HgCuLuSe₃ (space group #160) by DFT (PBE) → formation enthalpy -0.8 eV/atom
ZrHfSc₂Sb₂ (space group #115) by DFT (r2SCAN) → formation enthalpy -0.8 eV/atom
Pb3As2 (space group R-3m) by rev-vdW-DF2 → formation enthalpy 0.0 eV/atom
InCoAc₂O₆ (space group #148) by r²SCAN+U → formation enthalpy -2.7 eV/atom
InPdMg₂ (space group #216) by DFT-LDA → formation enthalpy -0.4 eV/atom
Nb₂MgB₆ (space group #191) by DFT (r2SCAN) → formation enthalpy -0.6 eV/atom
TlAu(SO4)2 (space group C2/m) by r²SCAN+rVV10 → formation enthalpy -1.2 eV/atom
TbHg (space group Pm-3m) by DFT (r2SCAN) → formation enthalpy -0.6 eV/atom
TaCdSbO₆ (space group #149) by hybrid DFT (HSE06) → formation enthalpy -1.9 eV/atom
HgCoO2 (space group P2/m) by r²SCAN+U → formation enthalpy -0.8 eV/atom
TaCdAgS₄ (space group #23) by r²SCAN+rVV10 → formation enthalpy -0.7 eV/atom
MoTe₄Br (space group #2) by r²SCAN+rVV10 → formation enthalpy -0.3 eV/atom
BiAuO2 (space group C2/c) by r²SCAN+D4 → formation enthalpy -0.8 eV/atom
NbSCl (space group #160) by PBE+D3 → formation enthalpy -1.3 eV/atom
NaGeAs (space group R3m) by r²SCAN+rVV10 → formation enthalpy -0.4 eV/atom
Ti₂LiO₄ (space group #44) by DFT (PBEsol) → formation enthalpy -2.9 eV/atom